Calculated properties

CdGa2PbAs4 in I-42m was studied in PET-OMat-S+D3(BJ) (machine-learned potential), where its lowest optical phonon at the zone centre (negative if imaginary) equals 39.39 cm⁻¹.
Ca2MgSbBi in Cmc21 was studied in r2SCAN meta-GGA, where its lowest optical phonon at the zone centre (negative if imaginary) equals 49.01 cm⁻¹.
Within DFT (PBEsol), HfVCo2B6 in C2/m is found to have a lowest optical phonon at the zone centre (negative if imaginary) of 151.6 cm⁻¹.
Within PET-OMat-S (machine-learned potential), Pd4Co3Sn2 in C2/m is found to have a lowest optical phonon at the zone centre (negative if imaginary) of 61.15 cm⁻¹.